Simulation summary

At the PBE+rVV10L level, rhombohedral GaAgSbCl (space group R3m, #160) (remark: doubtful: it includes the strain energy of another functional's geometry) shows an energy of formation of -0.3 eV/atom.
At the TPSS level, tetragonal VZrS8 (space group P422, #89) (remark: doubtful: it includes the strain energy of another functional's geometry) shows an energy of formation of -0.6 eV/atom.
At the PBE+D4 level, a freestanding sheet of 4H-GaSe (1-layer-thick film) shows an energy of formation of -0.5 eV/atom.
According to PET-OMat-S (machine-learned potential), K2ZnTe2 (space group Ibam) has an energy of formation of -0.9 eV/atom.
At the GGA-PBE level, Mg2Hg2S3Se (space group R3m) shows an energy of formation of -0.8 eV/atom.
According to optB88-vdW, SnPt2Se6 (space group P-3m1) (remark: doubtful: it includes the strain energy of another functional's geometry) has an energy of formation of -0.3 eV/atom.
At the r²SCAN level, Th2SiGe (space group Pmc21) shows an energy of formation of -0.8 eV/atom.
At the LDA level, orthorhombic TiHf2CN2 (space group Imm2, #44) (remark: doubtful: it includes the strain energy of another functional's geometry) shows an energy of formation of -2.0 eV/atom.
At the PET-OMat-S (machine-learned potential) level, trigonal Fe8Mo3Ti (space group P3m1, #156) shows an energy of formation of -0.1 eV/atom.
At the PBE+D3(BJ) level, a freestanding sheet of monoclinic Sn3S4Se2 (space group Cm, #8) (1-layer-thick film) shows an energy of formation of -0.4 eV/atom.
At the MACE-MPA-0 (machine-learned potential) level, tetragonal Ti4Ba2PbSrO12 (space group I4/mmm, #139) shows an energy of formation of -3.0 eV/atom.
According to PET-OMAD-S (machine-learned potential), monoclinic Pt2STe (space group P21/m, #11) has an energy of formation of -0.3 eV/atom.